The etch step (*O)SiF(CH3)2 + HF(g) + NH3(g) → *OH + NH3(g) + SiF2(CH3)2(g) (HF breaking the last Si-O back bond, with NH3 as the proton's relay) on hydroxylated α-cristobalite SiO2(101) (4.9 OH/nm², single silanols) (in-plane cell area of 1.63 nm²) was studied in transition-state theory on rev-vdW-DF2//r²SCAN+rVV10 (remark: r2SCAN+rVV10 missed its lab check on barriers; a barrierless path may exist; a higher saddle may lie on the way; a proton is already shared or passed in the adsorbed state; the products lie above the transition state), where its log10 of the rate constant in s⁻¹ for reaction from the adsorbed state at 25 °C equals -3.3, its log10 of the rate constant in s⁻¹ for reaction from the adsorbed state at 250 °C equals 3.7 and its log10 of the rate constant in s⁻¹ for reaction from the adsorbed state at 600 °C equals 7.4.
The etch step (*Ge)2(*GeH)Ge(OH) + HF(g) + H2O(g) → (*Ge)(*GeH)GeF(OH) + *GeH + H2O(g) (HF breaking the Ge-Ge back bond, with H2O as the proton's relay) on Ge(100)-(2×1) fully covered by OH–Ge–Ge–H dimers, all oriented the same way within the row (at the Ge initially bonded to O at 1.80 Å and to Ge at 2.44, 2.45 and 2.52 Å, breaking its 2.44 Å bond, 1.28 nm² cell) was studied in transition-state theory on rev-vdW-DF2//r²SCAN+rVV10 (remark: r2SCAN+rVV10 missed its lab check on barriers; a higher saddle may lie on the way), where its log10 of the rate constant in s⁻¹ for reaction from the adsorbed state at 25 °C equals -19.2, its log10 of the rate constant in s⁻¹ for reaction from the adsorbed state at 250 °C equals -5.6 and its log10 of the rate constant in s⁻¹ for reaction from the adsorbed state at 600 °C equals 1.8.